{"formula": "HfCp(NMe2)3 adsorbed on amorphous Si2N2O with 1.7 NH2, 3.4 OH and 3.4 NH per nm²", "case": "coverage 0.85 per nm², intact", "xc": "RPBE-D3//r2SCAN+rVV10", "remark": "not checked against measurements; one small patch, and a learned potential made the glass; the surface is metastable, as it has a lower form", "E_ad (negative values indicate attraction to the surface) [eV]": -0.99}
{"formula": "CoCp(CO)2 adsorbed on hydroxylated monoclinic HfO2(-111), with 2.3 terminal OH, 2.3 bridging OH and 2.3 H2O per nm²", "case": "coverage 0.76 per nm², intact", "xc": "ωB97M-V//r2SCAN+rVV10", "remark": "not checked against measurements", "E_ad (negative values indicate attraction to the surface) [eV]": -0.82}